We ran rVV10 on Ti$_2$ZrS$_5$Se (P3m1, no. 156) and found that its min. optical phonon freq. at Γ (imag. as negative) is 26.54 1/cm.